formula; case; theory; remark; result
MgZnO2 (Pmc21) with 12.5% of the Mg sites occupied by Mo (2.6×10²¹ cm⁻³); ordered alloy, periodic array of neutral dopants, at the undoped r2SCAN lattice, site symmetry 1, no spin-orbit coupling; TASK on r2SCAN geometries; "not checked against measurements; the host is distorted throughout the cell; another form is close in energy, and other methods may prefer it"; "theoretical mean energy of the second-lowest majority-spin impurity band in the gap (above the valence band edge) 2.50 eV; theoretical bottom of the second-lowest majority-spin impurity band in the gap (above the valence band edge) 2.44 eV; theoretical top of the second-lowest majority-spin impurity band in the gap (above the valence band edge) 2.55 eV; filling of the second-lowest majority-spin impurity band in the gap 100 %; share on Mo of the second-lowest majority-spin impurity band in the gap 67 %; share on Mo's neighbors of the second-lowest majority-spin impurity band in the gap 19 %"
P-4m2 phase of InAlP2 with carbon substituted for 6.25% of its indium atoms (6.8×10²⁰ dopants per cm³); ordered alloy host, neutral periodic dopants, undoped r2SCAN lattice kept, Wyckoff site symmetry m, no SOC; r2SCAN; "not checked against measurements; another form is close in energy, and other methods may prefer it"; "theoretical mean energy of the second-lowest majority-spin impurity band in the gap (above the valence band edge) 1.85 eV; theoretical bottom of the second-lowest majority-spin impurity band in the gap (above the valence band edge) 1.63 eV; theoretical top of the second-lowest majority-spin impurity band in the gap (above the valence band edge) 1.94 eV; filling of the second-lowest majority-spin impurity band in the gap 0.0 %; share on C of the second-lowest majority-spin impurity band in the gap 12 %; share on C's neighbors of the second-lowest majority-spin impurity band in the gap 26 %"
InGaZnO4 (R3m) with Mn on 11.1% of the Zn sites (1.4×10²¹ cm⁻³); crystal with Ga and Zn in separate layers, periodic array of neutral dopants, at the undoped r2SCAN lattice, no spin-orbit coupling; HSE06 on r2SCAN geometries; "not checked against measurements; the valence band edge is ill-defined"; "theoretical mean energy of the second-lowest majority-spin impurity band in the gap (above the valence band edge) 1.01 eV; theoretical bottom of the second-lowest majority-spin impurity band in the gap (above the valence band edge) 0.93 eV; theoretical top of the second-lowest majority-spin impurity band in the gap (above the valence band edge) 1.07 eV; filling of the second-lowest majority-spin impurity band in the gap 100 %; share on Mn of the second-lowest majority-spin impurity band in the gap 60 %; share on Mn's neighbors of the second-lowest majority-spin impurity band in the gap 28 %"